{"formula": "AgGaSeTe", "sg": "P3m1", "xc": "PBEsol", "remark": "doubtful", "density of electronic states g(E) within roughly 0.2 eV on either side of the Fermi level [states/eV per atom]": 0.093}
{"formula": "SrCuOS", "sg": "Cmcm", "xc": "PBE+U", "density of electronic states g(E) within roughly 0.2 eV on either side of the Fermi level [states/eV per atom]": 0.178}
{"formula": "MnFe", "sg": "P4/mmm, #123", "case": "-1.5% biaxial strain parallel to (100)", "xc": "PBEsol", "remark": "doubtful", "density of electronic states g(E) within roughly 0.2 eV on either side of the Fermi level [states/eV per atom]": 1.465, "average Fermi velocity [10⁵ m/s]": 3.266, "strain energy per atom [meV/atom]": 9.955, "average in-plane stress (tensile positive) [GPa]": -10.73}
{"formula": "InGaPSb", "sg": "R3m, #160", "xc": "revTPSS", "density of electronic states g(E) within roughly 0.2 eV on either side of the Fermi level [states/eV per atom]": 0.149}
{"formula": "AgIn", "sg": "P3m1", "case": "+2.4% biaxial strain in the (0001) plane", "xc": "PBE", "remark": "doubtful: the k-mesh, or the interpolation on it, may be too coarse", "density of electronic states g(E) within roughly 0.2 eV on either side of the Fermi level [states/eV per atom]": 0.352}
{"formula": "BaNaP6", "sg": "Cm, #8", "xc": "r2SCAN", "density of electronic states g(E) within roughly 0.2 eV on either side of the Fermi level [states/eV per atom]": 0.181}
{"formula": "LaYAu2Bi4", "sg": "P4mm", "case": "+1% uniaxial strain along [100]", "xc": "PBEsol", "density of electronic states g(E) within roughly 0.2 eV on either side of the Fermi level [states/eV per atom]": 0.416, "strain energy per atom [meV/atom]": 0.373, "uniaxial normal stress (compression negative) [GPa]": 0.496}
{"formula": "WTiO4", "sg": "Cmmm, #65", "case": "-1.5% biaxial strain parallel to (100)", "xc": "PBE", "density of electronic states g(E) within roughly 0.2 eV on either side of the Fermi level [states/eV per atom]": 0.578, "strain energy per atom [meV/atom]": 8.785, "average in-plane stress (tensile positive) [GPa]": -8.851}